Relaxed structures from a DFT study of Be at the Σ5 (310)[001] symmetric tilt grain boundary in fcc Cu

They can include metastable forms and reference structures, such as a clean host or a free molecule. Learned potentials proposed many of the starting structures, and made any amorphous part.

A slab (BeCu159), relaxed in r2SCAN with the first 24 atoms held:
160
Lattice="7.1513 5.6536 0 -7.1513 5.6536 0 0 0 35.08" pbc="T T F"
Cu -0.896 1.426 16.55
Cu -4.472 7.081 16.55
Cu -0.896 7.08 16.55
Cu 2.679 7.08 16.55
Cu -2.684 3.153 16.962
Cu 0.891 3.153 16.962
Cu -2.684 8.807 16.962
Cu 0.891 8.807 16.962
Cu 0.891 0.918 18.105
Cu -4.472 4.739 18.09
Cu -0.896 4.739 18.09
Cu 2.679 4.74 18.09
Cu -2.684 6.572 18.105
Cu 0.891 6.572 18.105
Cu 4.467 6.572 18.105
Cu -0.896 10.393 18.09
Cu -2.684 3.146 19.253
Cu 0.891 3.147 19.253
Cu -2.684 8.8 19.253
Cu 0.891 8.8 19.253
Cu -0.896 1.416 19.671
Cu -4.472 7.071 19.671
Cu -0.896 7.07 19.671
Cu 2.679 7.07 19.671
Cu -4.465 4.874 6.497
Cu -0.89 4.874 6.497
Cu 2.687 4.874 6.497
Cu -0.889 10.528 6.497
Cu 0.899 0.874 7.001
Cu -2.677 6.528 7.001
Cu 0.899 6.527 7.001
Cu 4.474 6.528 7.001
Cu -0.889 2.561 7.477
Cu 2.687 2.561 7.477
Cu -0.889 8.214 7.477
Cu 2.686 8.214 7.477
Cu -2.677 4.227 8.012
Cu 0.899 4.227 8.012
Cu 4.474 4.227 8.013
Cu 0.899 9.881 8.012
Cu -4.466 5.982 8.636
Cu -0.89 5.982 8.636
Cu 2.686 5.982 8.636
Cu 6.261 5.982 8.636
Cu 0.897 2.028 9.193
Cu -2.678 7.682 9.193
Cu 0.897 7.682 9.193
Cu 4.473 7.682 9.193
Cu -4.467 3.71 9.75
Cu -0.891 3.71 9.75
Cu 2.684 3.71 9.75
Cu -0.891 9.364 9.75
Cu -6.255 5.393 10.312
Cu -2.679 5.393 10.312
Cu 0.896 5.393 10.312
Cu 4.472 5.393 10.312
Cu -0.891 1.436 10.884
Cu -4.467 7.09 10.884
Cu -0.891 7.09 10.884
Cu 2.684 7.09 10.884
Cu -2.68 3.133 11.454
Cu 0.896 3.133 11.454
Cu -2.68 8.786 11.454
Cu 0.896 8.787 11.454
Cu -4.468 4.828 12.017
Cu -0.892 4.827 12.017
Cu 2.684 4.827 12.017
Cu -0.892 10.481 12.018
Cu 0.895 0.863 12.578
Cu -2.68 6.516 12.579
Cu 0.895 6.516 12.578
Cu 4.471 6.516 12.579
Cu -0.893 2.562 13.145
Cu 2.683 2.563 13.145
Cu -0.893 8.216 13.145
Cu 2.683 8.216 13.145
Cu -2.682 4.261 13.718
Cu 0.893 4.261 13.718
Cu 4.469 4.261 13.718
Cu 0.893 9.915 13.718
Cu -4.471 5.954 14.285
Cu -0.895 5.954 14.285
Cu 2.68 5.954 14.285
Cu 6.256 5.954 14.285
Cu 0.892 1.977 14.824
Cu -2.683 7.631 14.824
Cu 0.892 7.631 14.824
Cu 4.468 7.631 14.825
Cu -4.472 3.718 15.403
Cu -0.896 3.717 15.403
Cu 2.679 3.718 15.404
Cu -0.896 9.371 15.404
Cu -6.259 5.379 16.005
Cu -2.683 5.379 16.006
Cu 0.892 5.379 16.006
Cu 4.468 5.379 16.005
Cu -6.261 5.373 20.201
Cu -2.685 5.373 20.198
Cu 0.892 5.373 20.2
Cu 4.466 5.373 20.198
Cu -4.473 3.713 20.801
Cu -0.896 3.713 20.801
Cu 2.678 3.713 20.799
Cu -0.896 9.367 20.799
Cu 0.892 1.971 21.392
Cu -2.683 7.623 21.39
Cu 0.892 7.624 21.392
Cu 4.467 7.619 21.398
Cu -4.471 5.946 21.929
Cu -0.894 5.947 21.93
Cu 2.683 5.943 21.935
Cu 6.254 5.943 21.934
Cu -2.682 4.256 22.482
Cu 0.896 4.255 22.489
Cu 4.469 4.253 22.48
Cu 0.891 9.909 22.489
Cu -0.897 2.555 23.063
Cu 2.683 2.563 23.065
Cu -0.896 8.218 23.066
Cu 2.685 8.209 23.064
Cu 0.891 0.857 23.632
Cu -2.681 6.52 23.633
Cu 0.896 6.511 23.632
Cu 4.469 6.491 23.665
Cu -4.467 4.82 24.186
Cu -0.897 4.82 24.186
Cu 2.698 4.827 24.209
Cu -0.913 10.48 24.209
Cu -2.682 3.123 24.751
Cu 0.889 3.121 24.754
Cu -2.683 8.811 24.768
Cu 0.898 8.774 24.754
Cu -0.913 1.414 25.325
Cu -4.466 7.097 25.321
Cu -0.898 7.097 25.321
Cu 2.701 7.068 25.325
Cu -6.244 5.408 25.878
Cu -2.683 5.405 25.881
Cu 0.879 5.407 25.878
Be 4.467 5.406 25.882
Cu -4.466 3.698 26.427
Cu -0.897 3.698 26.426
Cu 2.691 3.727 26.415
Cu -0.901 9.382 26.414
Cu 0.898 1.952 27.049
Cu -2.681 7.609 27.047
Cu 0.893 7.604 27.049
Cu 4.47 7.56 27.028
Cu -4.461 5.939 27.593
Cu -0.901 5.939 27.593
Cu 2.695 5.93 27.553
Cu 6.245 5.93 27.554
Cu 4.471 4.287 27.994
Cu -2.681 4.231 28.059
Cu 0.889 4.247 28.058
Cu 0.901 9.901 28.058
Cu 2.69 2.613 28.55
Cu -0.9 8.267 28.549
Cu -0.901 2.579 28.554
Cu 2.691 8.232 28.554

A slab (Cu159), relaxed in r2SCAN with the first 24 atoms held:
159
Lattice="7.1513 5.6536 0 -7.1513 5.6536 0 0 0 35.08" pbc="T T F"
Cu -0.896 1.427 16.55
Cu -4.472 7.08 16.55
Cu -0.896 7.08 16.55
Cu 2.679 7.08 16.55
Cu -2.684 3.153 16.962
Cu 0.891 3.153 16.962
Cu -2.684 8.807 16.962
Cu 0.891 8.807 16.962
Cu 0.891 0.918 18.105
Cu -4.472 4.74 18.09
Cu -0.896 4.74 18.09
Cu 2.679 4.74 18.09
Cu -2.684 6.572 18.105
Cu 0.891 6.572 18.105
Cu 4.467 6.572 18.105
Cu -0.896 10.393 18.09
Cu -2.684 3.146 19.253
Cu 0.891 3.147 19.253
Cu -2.684 8.8 19.253
Cu 0.891 8.8 19.253
Cu -0.896 1.417 19.671
Cu -4.472 7.07 19.671
Cu -0.896 7.07 19.671
Cu 2.679 7.07 19.671
Cu -4.466 4.873 6.497
Cu -0.891 4.873 6.497
Cu 2.685 4.873 6.496
Cu -0.89 10.526 6.496
Cu 0.898 0.873 7
Cu -2.678 6.527 7
Cu 0.897 6.527 7
Cu 4.473 6.527 7
Cu -0.89 2.56 7.476
Cu 2.685 2.56 7.476
Cu -0.891 8.214 7.476
Cu 2.685 8.214 7.476
Cu -2.678 4.226 8.012
Cu 0.897 4.227 8.012
Cu 4.473 4.226 8.011
Cu 0.897 9.88 8.012
Cu -4.467 5.981 8.635
Cu -0.891 5.981 8.635
Cu 2.684 5.981 8.635
Cu 6.26 5.981 8.635
Cu 0.896 2.027 9.192
Cu -2.68 7.681 9.192
Cu 0.896 7.681 9.192
Cu 4.472 7.681 9.192
Cu -4.468 3.709 9.75
Cu -0.892 3.709 9.75
Cu 2.683 3.709 9.75
Cu -0.893 9.363 9.75
Cu -6.256 5.392 10.311
Cu -2.68 5.392 10.312
Cu 0.895 5.392 10.311
Cu 4.471 5.392 10.311
Cu -0.893 1.436 10.883
Cu -4.468 7.089 10.883
Cu -0.892 7.089 10.883
Cu 2.683 7.089 10.883
Cu -2.681 3.132 11.453
Cu 0.895 3.132 11.453
Cu -2.681 8.786 11.454
Cu 0.895 8.786 11.453
Cu -4.469 4.827 12.017
Cu -0.893 4.827 12.017
Cu 2.683 4.827 12.017
Cu -0.893 10.481 12.017
Cu 0.894 0.862 12.578
Cu -2.681 6.516 12.578
Cu 0.894 6.516 12.578
Cu 4.47 6.516 12.578
Cu -0.894 2.561 13.144
Cu 2.682 2.562 13.145
Cu -0.894 8.215 13.144
Cu 2.682 8.215 13.144
Cu -2.683 4.261 13.718
Cu 0.893 4.261 13.717
Cu 4.468 4.261 13.718
Cu 0.893 9.914 13.717
Cu -4.472 5.954 14.284
Cu -0.896 5.954 14.284
Cu 2.679 5.954 14.285
Cu 6.255 5.954 14.285
Cu 0.892 1.977 14.825
Cu -2.684 7.631 14.825
Cu 0.892 7.631 14.825
Cu 4.467 7.63 14.824
Cu -4.472 3.717 15.403
Cu -0.896 3.717 15.403
Cu 2.679 3.718 15.404
Cu -0.896 9.371 15.404
Cu -6.259 5.379 16.004
Cu -2.683 5.379 16.005
Cu 0.892 5.379 16.004
Cu 4.468 5.379 16.005
Cu -6.259 5.374 20.2
Cu -2.685 5.373 20.198
Cu 0.89 5.374 20.2
Cu 4.467 5.372 20.195
Cu -4.469 3.709 20.806
Cu -0.899 3.709 20.804
Cu 2.677 3.715 20.799
Cu -0.895 9.368 20.798
Cu 0.89 1.971 21.396
Cu -2.683 7.627 21.389
Cu 0.896 7.625 21.395
Cu 4.468 7.617 21.398
Cu 2.682 5.943 21.935
Cu 6.256 5.943 21.935
Cu -4.468 5.95 21.93
Cu -0.896 5.95 21.929
Cu -2.683 4.254 22.484
Cu 0.882 4.254 22.483
Cu 4.469 4.263 22.485
Cu 0.906 9.908 22.482
Cu -0.903 2.547 23.078
Cu 2.682 2.571 23.063
Cu -0.894 8.225 23.063
Cu 2.69 8.201 23.077
Cu 0.897 0.86 23.634
Cu -2.682 6.521 23.628
Cu 0.888 6.514 23.634
Cu 4.469 6.485 23.671
Cu -4.455 4.823 24.187
Cu -0.91 4.821 24.188
Cu 2.678 4.829 24.188
Cu -0.892 10.483 24.188
Cu -2.682 8.825 24.746
Cu -2.684 3.095 24.764
Cu 0.883 3.127 24.75
Cu 0.903 8.782 24.75
Cu -0.9 1.4 25.339
Cu -4.459 7.109 25.316
Cu -0.905 7.108 25.315
Cu 2.688 7.052 25.339
Cu -6.23 5.41 25.876
Cu -2.681 5.408 25.881
Cu 0.866 5.408 25.876
Cu -4.447 3.685 26.425
Cu -0.914 3.683 26.425
Cu 2.674 3.746 26.392
Cu -0.882 9.4 26.392
Cu 4.472 7.489 27.04
Cu -2.679 7.661 27.005
Cu 0.916 1.954 27.053
Cu 0.878 7.606 27.053
Cu 2.631 5.923 27.59
Cu 6.312 5.925 27.591
Cu -4.432 5.952 27.591
Cu -0.929 5.951 27.59
Cu 4.473 4.373 27.92
Cu -2.68 4.212 28.058
Cu 0.858 4.239 28.053
Cu 0.935 9.893 28.053
Cu -0.912 2.558 28.548
Cu 2.721 2.668 28.525
Cu 2.704 8.211 28.548
Cu -0.927 8.319 28.525

A slab (BeCu160), relaxed in r2SCAN with the first 24 atoms held:
161
Lattice="7.1513 5.6536 0 -7.1513 5.6536 0 0 0 35.08" pbc="T T F"
Cu -0.896 1.426 16.55
Cu -4.472 7.081 16.55
Cu -0.896 7.08 16.55
Cu 2.679 7.08 16.55
Cu -2.684 3.153 16.962
Cu 0.891 3.153 16.962
Cu -2.684 8.807 16.962
Cu 0.891 8.807 16.962
Cu 0.891 0.918 18.105
Cu -4.472 4.739 18.09
Cu -0.896 4.739 18.09
Cu 2.679 4.74 18.09
Cu -2.684 6.572 18.105
Cu 0.891 6.572 18.105
Cu 4.467 6.572 18.105
Cu -0.896 10.393 18.09
Cu -2.684 3.146 19.253
Cu 0.891 3.147 19.253
Cu -2.684 8.8 19.253
Cu 0.891 8.8 19.253
Cu -0.896 1.416 19.671
Cu -4.472 7.071 19.671
Cu -0.896 7.07 19.671
Cu 2.679 7.07 19.671
Be 0.898 3.108 6.319
Cu -0.784 4.785 6.492
Cu 2.581 4.784 6.493
Cu -4.46 4.884 6.487
Cu -0.896 10.536 6.485
Cu 0.898 0.894 6.933
Cu -2.623 6.49 6.977
Cu 4.42 6.489 6.977
Cu 0.899 6.56 6.994
Cu -0.933 2.515 7.435
Cu 2.73 2.514 7.435
Cu -0.897 8.226 7.474
Cu 2.694 8.228 7.473
Cu -2.662 4.227 8.001
Cu 4.458 4.227 8.001
Cu 0.897 9.889 8.002
Cu 0.899 4.286 8.146
Cu -4.457 5.97 8.624
Cu -0.893 5.993 8.64
Cu 2.688 5.993 8.64
Cu 6.25 5.969 8.623
Cu 0.897 2.011 9.189
Cu -2.676 7.672 9.185
Cu 0.896 7.683 9.192
Cu 4.469 7.673 9.185
Cu -4.462 3.706 9.747
Cu -0.898 9.36 9.746
Cu -0.904 3.701 9.755
Cu 2.698 3.701 9.756
Cu -6.255 5.389 10.296
Cu -2.678 5.39 10.312
Cu 0.897 5.407 10.344
Cu 4.47 5.391 10.314
Cu -0.894 1.43 10.874
Cu -4.465 7.084 10.873
Cu -0.892 7.093 10.895
Cu 2.685 7.093 10.894
Cu 0.896 8.787 11.449
Cu -2.681 3.129 11.452
Cu 0.895 3.131 11.452
Cu -2.679 8.784 11.454
Cu -4.47 4.826 12.013
Cu -0.895 4.826 12.021
Cu 2.686 4.827 12.021
Cu -0.891 10.48 12.014
Cu 0.894 0.861 12.569
Cu -2.683 6.516 12.58
Cu 0.895 6.521 12.59
Cu 4.473 6.515 12.579
Cu -0.893 2.56 13.139
Cu 2.68 2.561 13.139
Cu -0.894 8.219 13.148
Cu 2.682 8.219 13.149
Cu -2.684 4.261 13.718
Cu 0.893 4.262 13.719
Cu 4.469 4.261 13.718
Cu 0.893 9.915 13.718
Cu -4.473 5.954 14.282
Cu -0.897 5.954 14.286
Cu 2.682 5.954 14.287
Cu 6.257 5.955 14.282
Cu 0.892 1.978 14.82
Cu -2.684 7.631 14.824
Cu 0.892 7.633 14.826
Cu 4.468 7.631 14.824
Cu -4.472 3.719 15.405
Cu -0.896 3.715 15.4
Cu 2.68 3.716 15.401
Cu -0.897 9.374 15.406
Cu -6.258 5.38 16.005
Cu -2.684 5.379 16.006
Cu 0.893 5.378 16.009
Cu 4.469 5.379 16.006
Cu -6.26 5.372 20.2
Cu -2.686 5.373 20.2
Cu 0.891 5.373 20.199
Cu 4.468 5.373 20.2
Cu -4.473 3.712 20.802
Cu -0.897 3.713 20.801
Cu 2.68 3.713 20.801
Cu -0.896 9.366 20.802
Cu 0.893 1.97 21.393
Cu -2.683 7.623 21.392
Cu 0.892 7.623 21.393
Cu 4.468 7.623 21.392
Cu -4.47 5.945 21.932
Cu -0.894 5.945 21.931
Cu 2.681 5.945 21.931
Cu 6.258 5.944 21.932
Cu -2.682 4.255 22.488
Cu 0.894 4.256 22.487
Cu 4.47 4.256 22.488
Cu 0.894 9.909 22.489
Cu -0.894 2.56 23.067
Cu 2.683 2.56 23.066
Cu -0.893 8.213 23.067
Cu 2.682 8.213 23.067
Cu 0.894 0.86 23.637
Cu -2.682 6.513 23.637
Cu 0.894 6.513 23.637
Cu 4.469 6.513 23.637
Cu -4.47 4.822 24.196
Cu -0.894 4.822 24.195
Cu 2.681 4.822 24.195
Cu -0.895 10.476 24.196
Cu -2.682 3.127 24.762
Cu 0.893 3.127 24.762
Cu -2.682 8.781 24.762
Cu 0.893 8.78 24.763
Cu -0.894 1.441 25.332
Cu -4.469 7.095 25.332
Cu -0.893 7.095 25.333
Cu 2.682 7.095 25.333
Cu -6.257 5.412 25.892
Cu -2.682 5.412 25.892
Cu 0.894 5.412 25.892
Cu 4.47 5.412 25.892
Cu -4.468 3.712 26.442
Cu -0.892 3.712 26.442
Cu 2.683 3.713 26.442
Cu -0.892 9.366 26.442
Cu 0.897 1.957 27.066
Cu -2.679 7.612 27.067
Cu 0.896 7.612 27.067
Cu 4.472 7.611 27.067
Cu -4.468 5.944 27.606
Cu -0.892 5.945 27.606
Cu 2.683 5.945 27.607
Cu 6.259 5.944 27.606
Cu -2.679 4.256 28.079
Cu 0.896 4.256 28.079
Cu 4.472 4.256 28.079
Cu 0.896 9.91 28.079
Cu -0.891 2.603 28.58
Cu 2.684 2.603 28.58
Cu -0.891 8.258 28.581
Cu 2.684 8.258 28.581

A slab (BeCu159), relaxed in r2SCAN with the first 24 atoms held:
160
Lattice="7.1513 5.6536 0 -7.1513 5.6536 0 0 0 35.08" pbc="T T F"
Cu -0.896 1.426 16.55
Cu -4.472 7.081 16.55
Cu -0.896 7.08 16.55
Cu 2.679 7.08 16.55
Cu -2.684 3.153 16.962
Cu 0.891 3.153 16.962
Cu -2.684 8.807 16.962
Cu 0.891 8.807 16.962
Cu 0.891 0.918 18.105
Cu -4.472 4.739 18.09
Cu -0.896 4.739 18.09
Cu 2.679 4.74 18.09
Cu -2.684 6.572 18.105
Cu 0.891 6.572 18.105
Cu 4.467 6.572 18.105
Cu -0.896 10.393 18.09
Cu -2.684 3.146 19.253
Cu 0.891 3.147 19.253
Cu -2.684 8.8 19.253
Cu 0.891 8.8 19.253
Cu -0.896 1.416 19.671
Cu -4.472 7.071 19.671
Cu -0.896 7.07 19.671
Cu 2.679 7.07 19.671
Cu -4.465 4.875 6.497
Cu -0.89 4.874 6.498
Cu 2.687 4.874 6.498
Cu -0.89 10.528 6.498
Cu 0.898 0.874 7.001
Cu -2.677 6.528 7.001
Cu 0.899 6.528 7.001
Cu 4.474 6.528 7.001
Cu -0.89 2.561 7.477
Cu 2.687 2.561 7.477
Cu -0.889 8.215 7.477
Cu 2.686 8.215 7.478
Cu -2.677 4.227 8.012
Cu 0.898 4.227 8.012
Cu 4.474 4.227 8.013
Cu 0.898 9.881 8.013
Cu -4.466 5.982 8.636
Cu -0.89 5.982 8.636
Cu 2.686 5.982 8.636
Cu 6.261 5.982 8.636
Cu 0.897 2.029 9.193
Cu -2.678 7.682 9.193
Cu 0.897 7.682 9.193
Cu 4.473 7.682 9.194
Cu -4.467 3.71 9.751
Cu -0.892 3.71 9.75
Cu 2.684 3.71 9.75
Cu -0.891 9.364 9.751
Cu -6.255 5.393 10.312
Cu -2.679 5.393 10.312
Cu 0.896 5.393 10.312
Cu 4.472 5.393 10.312
Cu -0.891 1.437 10.884
Cu -4.467 7.09 10.884
Cu -0.892 7.09 10.884
Cu 2.684 7.09 10.884
Cu -2.68 3.133 11.454
Cu 0.896 3.133 11.454
Cu -2.68 8.787 11.454
Cu 0.896 8.787 11.454
Cu -4.468 4.828 12.018
Cu -0.892 4.828 12.018
Cu 2.684 4.828 12.017
Cu -0.892 10.481 12.018
Cu 0.895 0.863 12.578
Cu -2.681 6.516 12.579
Cu 0.895 6.516 12.579
Cu 4.471 6.516 12.579
Cu -0.893 2.563 13.145
Cu 2.683 2.563 13.145
Cu -0.893 8.216 13.145
Cu 2.683 8.216 13.145
Cu -2.682 4.261 13.719
Cu 0.893 4.261 13.718
Cu 4.469 4.261 13.718
Cu 0.893 9.915 13.719
Cu -4.471 5.955 14.285
Cu -0.895 5.954 14.285
Cu 2.68 5.954 14.284
Cu 6.256 5.955 14.285
Cu 0.892 1.977 14.824
Cu -2.684 7.631 14.825
Cu 0.892 7.631 14.824
Cu 4.468 7.631 14.825
Cu -4.472 3.718 15.404
Cu -0.896 3.718 15.404
Cu 2.679 3.718 15.404
Cu -0.896 9.372 15.404
Cu -6.259 5.379 16.006
Cu -2.684 5.379 16.006
Cu 0.892 5.379 16.006
Cu 4.468 5.379 16.005
Cu -6.258 5.373 20.199
Cu -2.685 5.374 20.201
Cu 0.889 5.373 20.2
Cu 4.466 5.372 20.201
Cu -4.471 3.712 20.802
Cu -0.898 3.712 20.802
Cu 2.679 3.713 20.801
Cu -0.897 9.366 20.801
Cu 0.892 1.97 21.393
Cu -2.684 7.625 21.394
Cu 0.892 7.623 21.392
Cu 4.468 7.623 21.392
Cu -4.469 5.945 21.933
Cu -0.896 5.946 21.933
Cu 2.68 5.945 21.928
Cu 6.258 5.945 21.928
Cu -2.682 4.255 22.491
Cu 0.891 4.254 22.485
Cu 4.469 4.257 22.489
Cu 0.896 9.908 22.485
Cu -0.895 2.557 23.067
Cu 2.68 2.561 23.067
Cu -0.893 8.216 23.068
Cu 2.684 8.21 23.068
Cu 0.895 0.858 23.635
Cu -2.682 6.513 23.64
Cu 0.894 6.512 23.636
Cu 4.47 6.513 23.635
Cu -4.471 4.819 24.197
Cu -0.892 4.819 24.197
Cu 2.673 4.828 24.187
Cu -0.885 10.481 24.186
Cu -2.681 3.121 24.765
Cu 0.886 3.124 24.763
Cu -2.682 8.782 24.759
Cu 0.902 8.777 24.764
Cu -0.888 1.437 25.342
Cu -4.48 7.09 25.329
Cu -0.883 7.089 25.33
Cu 2.678 7.091 25.342
Cu -6.256 5.418 25.902
Cu -2.682 5.403 25.888
Cu 0.894 5.418 25.903
Cu 4.47 5.404 25.884
Cu -4.473 3.713 26.448
Cu -0.888 3.713 26.448
Cu 2.672 3.717 26.417
Cu -0.882 9.372 26.416
Cu -2.68 7.615 27.028
Cu 0.901 1.949 27.099
Cu 0.891 7.602 27.099
Cu 4.472 7.613 27.054
Cu 2.743 5.891 27.622
Cu 6.198 5.89 27.623
Cu -4.454 5.962 27.612
Cu -0.906 5.963 27.612
Be 4.47 4.163 27.804
Cu -2.679 4.254 28.078
Cu 0.885 4.26 28.083
Cu 0.907 9.914 28.082
Cu -0.905 2.582 28.578
Cu 2.775 2.703 28.556
Cu 2.697 8.236 28.577
Cu -0.985 8.359 28.555

A slab (Cu159), relaxed in r2SCAN with the first 24 atoms held:
159
Lattice="7.1513 5.6536 0 -7.1513 5.6536 0 0 0 35.08" pbc="T T F"
Cu -0.896 1.427 16.55
Cu -4.472 7.08 16.55
Cu -0.896 7.08 16.55
Cu 2.679 7.08 16.55
Cu -2.684 3.153 16.962
Cu 0.891 3.153 16.962
Cu -2.684 8.807 16.962
Cu 0.891 8.807 16.962
Cu 0.891 0.918 18.105
Cu -4.472 4.74 18.09
Cu -0.896 4.74 18.09
Cu 2.679 4.74 18.09
Cu -2.684 6.572 18.105
Cu 0.891 6.572 18.105
Cu 4.467 6.572 18.105
Cu -0.896 10.393 18.09
Cu -2.684 3.146 19.253
Cu 0.891 3.147 19.253
Cu -2.684 8.8 19.253
Cu 0.891 8.8 19.253
Cu -0.896 1.417 19.671
Cu -4.472 7.07 19.671
Cu -0.896 7.07 19.671
Cu 2.679 7.07 19.671
Cu -4.465 4.874 6.496
Cu -0.89 4.874 6.497
Cu 2.685 4.874 6.496
Cu -0.89 10.527 6.497
Cu 0.898 0.874 7
Cu -2.677 6.528 7
Cu 0.898 6.528 7
Cu 4.474 6.527 7
Cu -0.89 2.561 7.476
Cu 2.686 2.561 7.476
Cu -0.89 8.214 7.476
Cu 2.686 8.214 7.476
Cu -2.678 4.227 8.012
Cu 0.898 4.227 8.012
Cu 4.473 4.227 8.011
Cu 0.898 9.881 8.011
Cu -4.466 5.982 8.635
Cu -0.89 5.982 8.635
Cu 2.685 5.982 8.635
Cu 6.261 5.981 8.635
Cu 0.897 2.028 9.193
Cu -2.679 7.682 9.193
Cu 0.897 7.682 9.192
Cu 4.473 7.682 9.192
Cu -4.467 3.71 9.75
Cu -0.892 3.71 9.75
Cu 2.684 3.71 9.75
Cu -0.892 9.364 9.75
Cu -6.255 5.393 10.311
Cu -2.68 5.393 10.312
Cu 0.896 5.393 10.312
Cu 4.472 5.393 10.312
Cu -0.892 1.436 10.883
Cu -4.467 7.09 10.883
Cu -0.892 7.09 10.883
Cu 2.684 7.09 10.883
Cu -2.68 3.133 11.453
Cu 0.895 3.133 11.454
Cu -2.68 8.787 11.454
Cu 0.895 8.786 11.453
Cu -4.468 4.827 12.017
Cu -0.892 4.827 12.017
Cu 2.683 4.827 12.017
Cu -0.892 10.481 12.017
Cu 0.895 0.862 12.578
Cu -2.681 6.516 12.578
Cu 0.895 6.516 12.578
Cu 4.471 6.516 12.578
Cu -0.893 2.562 13.144
Cu 2.682 2.562 13.144
Cu -0.893 8.216 13.144
Cu 2.682 8.216 13.144
Cu -2.682 4.261 13.717
Cu 0.893 4.261 13.718
Cu 4.469 4.261 13.719
Cu 0.893 9.914 13.717
Cu -4.471 5.954 14.284
Cu -0.895 5.955 14.284
Cu 2.68 5.954 14.284
Cu 6.256 5.954 14.284
Cu 0.892 1.978 14.824
Cu -2.684 7.631 14.824
Cu 0.892 7.631 14.824
Cu 4.468 7.631 14.825
Cu -4.472 3.718 15.403
Cu -0.896 3.718 15.403
Cu 2.68 3.718 15.404
Cu -0.896 9.371 15.403
Cu -6.259 5.379 16.004
Cu -2.684 5.379 16.005
Cu 0.892 5.379 16.005
Cu 4.468 5.379 16.005
Cu -6.262 5.374 20.2
Cu -2.684 5.373 20.199
Cu 0.893 5.373 20.2
Cu 4.466 5.373 20.2
Cu -4.472 3.713 20.802
Cu -0.896 3.713 20.803
Cu 2.679 3.713 20.802
Cu -0.896 9.367 20.801
Cu 0.892 1.97 21.394
Cu -2.683 7.623 21.392
Cu 0.893 7.623 21.394
Cu 4.469 7.624 21.394
Cu -4.471 5.946 21.931
Cu -0.892 5.946 21.932
Cu 2.684 5.944 21.936
Cu 6.255 5.944 21.936
Cu -2.682 4.26 22.486
Cu 0.894 4.257 22.49
Cu 4.47 4.254 22.486
Cu 0.893 9.91 22.49
Cu -0.895 2.559 23.067
Cu 2.681 2.561 23.066
Cu -0.893 8.215 23.065
Cu 2.683 8.213 23.067
Cu 0.889 0.86 23.64
Cu -2.682 6.517 23.636
Cu 0.897 6.515 23.639
Cu 4.468 6.511 23.645
Cu -4.473 4.826 24.193
Cu -0.892 4.827 24.193
Cu 2.685 4.82 24.201
Cu -0.899 10.474 24.2
Cu -2.682 3.131 24.75
Cu 0.893 3.126 24.761
Cu -2.684 8.786 24.764
Cu 0.894 8.782 24.76
Cu -0.9 1.439 25.338
Cu -4.471 7.098 25.329
Cu -0.893 7.099 25.329
Cu 2.687 7.094 25.337
Cu -6.261 5.409 25.89
Cu -2.681 5.413 25.885
Cu 0.897 5.409 25.89
Cu 4.469 5.388 25.926
Cu -4.462 3.718 26.432
Cu -0.899 3.717 26.432
Cu 2.714 3.72 26.456
Cu -0.924 9.374 26.455
Cu -2.68 7.638 27.044
Cu 0.902 1.964 27.059
Cu 0.889 7.618 27.058
Cu 4.471 7.611 27.053
Cu -4.455 5.946 27.601
Cu -0.906 5.947 27.602
Cu 2.673 5.944 27.578
Cu 6.266 5.943 27.579
Cu 0.895 4.249 28.061
Cu -2.68 4.253 28.075
Cu 0.896 9.904 28.06
Cu -0.898 2.599 28.567
Cu 2.683 2.588 28.552
Cu -0.893 8.243 28.551
Cu 2.688 8.253 28.567
